Computed values

Q: What does vdW-DF3-opt1 give for Pd₂Sc₃Zn (P4/mmm)?
A: The formation energy from the elements is -0.77 eV atom⁻¹.

Task: estimate the r²SCAN+D3(BJ) result for strontium superoxide (P2/m).
Answer: volume 14.6 Å³ per atom

Q: What does r²SCAN+D4 give for K2CaI2Br2 (Cm) (remark: doubtful)?
A: The hole conductivity effective mass (directional harmonic mean) is 1.643 m₀.

Task: estimate the DFT-LDA result for Br₅ClKV (Imm2) (remark: doubtful: the cell and its end members may not have kept one structure).
Answer: mixing enthalpy with respect to F4̄3m KVCl₆ and F4̄3m KVBr₆ -16.80 meV/atom

Q: What does r²SCAN+D3(BJ) give for r-boron monosulfide (R3̄m)?
A: The lowest optical-branch frequency at the BZ center (negative for an imaginary mode) is 212.3 cm^-1, the mean κ_lat (T = 300 K) is 153.2 W/m-K, the 300 K lattice thermal conductivity (LTC) transverse to the c axis is 226.5 W/m-K, the κ_L along the c axis at room temperature is 6.473 W/m-K and the average κ_L at room temperature (isotopically pure) is 170.8 W/m-K.

Q: What does DFT-LDA give for Mo2VC2 (R-3m)?
A: The DOS near E_F (about ±0.2 eV) is 0.543 states/eV per atom.

Q: What does DFT (PBEsol) give for magnesium hafnate (R3̄)?
A: The static ε_r is 14.6.

Q: What does DFT (PBEsol) give for Li₂SbSe₃TeY (Pm)?
A: The direction-averaged optical dielectric constant is 10.74 and the direction-averaged n(0) is 3.278.

Q: What does HSE06 hybrid DFT give for Br₆Li₂RbSb (R3̄) ((0001) plane strained biaxially by -0.8%)?
A: The calculated lowest direct bandgap is 3.768 eV, the energy difference ΔE with respect to the unstrained lattice is 0.457 meV/atom and the ⟨σ_∥⟩ (tension positive) is -0.267 GPa.

Q: What does EV93 give for BaOTeZn (Cmcm)?
A: The hole conductivity effective mass (directional harmonic mean) is 0.608 m₀.

Task: estimate the HSE06 hybrid DFT result for ordered In₀.₂₅Al₀.₇₅N (Pmm2).
Answer: calculated band-gap energy 3.24 eV

Q: What does HSE06 hybrid DFT give for ordered Cd₀.₅Zn₀.₅SiSb₀.₅P₁.₅ (P1) (at a pressure of 6 GPa)?
A: The volume is 20.6 Å³ per atom.

Task: estimate the DFT (PBEsol) result for CaGa₂Si₂ (P3̄m1).
Answer: DOS near E_F (about ±0.2 eV) 0.210 states/eV per atom, unscreened plasma energy averaged over polarisation directions 3.454 eV, ab-plane unscreened plasma frequency 3.791 eV, direction-averaged ρλ 29.54 10⁻¹⁶ Ω m² and basal-plane ρλ 24.99 10⁻¹⁶ Ω m²

Q: What does r2SCAN meta-GGA give for Al₆As₂P₃Sb (P3m1) (lattice parameters set to Ga₆P₃As₂Sb values)?
A: The mean NN distance is 2.411 angstrom and the average distance from the Al site to its 4 nearest neighbors is 2.444 angstrom.

Task: estimate the r2SCAN meta-GGA result for ZrTa2C (Cmmm).
Answer: volume 16.3 Å³ per atom

Task: estimate the DFT (PBEsol) result for PdY₃Zn₂ (P3̄m1).
Answer: elastic tensor component C33 136.1 GPa, elastic tensor component C44 33.25 GPa, polycrystalline Poisson's ratio ν (Hill average) 0.298, longitudinal wave velocity of the polycrystalline aggregate 4.406 km/s, polycrystalline transverse sound velocity 2.365 km/s and elastic Debye temperature θ_D 283.1 K